Computed values

We ran GGA-PBEsol on Eu₂STe (Pmc2₁) and found that its lowest optical phonon at the zone centre (negative if imaginary) is 42.35 cm⁻¹.
We ran SevenNet-l3i5 (machine-learned potential) on Hg5Mg2Se7 (R-3m) and found that its lowest optical phonon at the zone centre (negative if imaginary) is -66.64 cm⁻¹.
We ran MACE-MPA-0 (machine-learned potential) on cesium magnesium cadmium arsenide (CsMg₃CdAs₃) (Pmm2) and found that its lowest optical phonon at the zone centre (negative if imaginary) is 29.53 cm⁻¹.
When ZnV₂O₆ (zinc metavanadate) (Amm2) is calculated with MACE-MPA-0+D3(BJ) (machine-learned potential), the lowest optical phonon at the zone centre (negative if imaginary) is 58.61 cm⁻¹.
We ran HSE on TiTaCo₅Pt intermetallic (Pmm2) and found that its lowest optical phonon at the zone centre (negative if imaginary) is 124.4 cm⁻¹.
When Pb2Sc2O5 (P4/mmm) is calculated with SevenNet-0 (machine-learned potential), the lowest optical phonon at the zone centre (negative if imaginary) is -137.6 cm⁻¹.
We ran GGA-PBEsol on HfTa2SiC4 (P3m1) and found that its lowest optical phonon at the zone centre (negative if imaginary) is 61.81 cm⁻¹.
When Li6UO6 (R-3m) (+3% biaxial strain in the (0001) plane) is calculated with GGA-PBEsol, the lowest optical phonon at the zone centre (negative if imaginary) is 66.13 cm⁻¹, the mean electronic relative permittivity is 3.195, the long-wavelength refractive index (mean over directions) is 1.787 and the birefringence (extraordinary less ordinary index) is -0.085.